Computed values

1. (101)-oriented alpha-cristobalite SiO2 with 4.9 Q3 Si-OH surface sites per nm², band of the Si-O stretch of OH bonded to Si (mixed with the bend of OH bonded to Si; motion of the slab's own bonds; the lower in wavenumber of 2 such; one mode per cell) at the reacting site after the step Hf-O-H* + ZrCl4 → Hf-O-ZrCl3* + HCl (earlier: HfCl4 binds at O-H and loses Cl as HCl, then H2O replaces the grafted group's Cl with OH, releasing HCl (three times)), cell covering 1.6 square nanometres: rev-vdW-DF2 (remark: not checked against measurements; the product may have lower forms) absolute IR intensity A per cell (E-field perpendicular to the surface) 15 km/mol